First-principles data

Q: What does LDA give for a sheet of Br₈Cd₂CoFe (remark: doubtful: it includes the strain energy of another functional's geometry)?
A: The ΔE_mix vs. isostructural 2D CdFeBr₄ and 2D CdCoBr₄ is -5.006 meV per atom.